Calculated properties

crystal & space group & system & method & result \\
\hline
scandium hafnium cobalt boride ScHfCo₆B₄ & Pmmm & (010) surface & r2SCAN meta-GGA & Ead of N using r²SCAN -1.25 eV \\
cobalt iridium germanide Co₃Ir₈Ge₄ & P4/mmm & (103) surface, slab: large & r2SCAN meta-GGA & Ead of N using r²SCAN -0.12 eV; Ead of O using r²SCAN 0.06 eV; E_ads(N) − E_ads(O) (r2SCAN) -0.18 eV \\
Mn₂FeIr₅ intermetallic & Amm2 & (100) surface, slab: large & r2SCAN meta-GGA & Ead of N using r²SCAN -0.36 eV; Ead of O using r²SCAN -0.43 eV; E_ads(N) − E_ads(O) (r2SCAN) 0.07 eV \\
uranium hafnium carbide UHf₃C₄ & C2/m & (001) surface & r2SCAN meta-GGA & Ead of N using r²SCAN -1.15 eV \\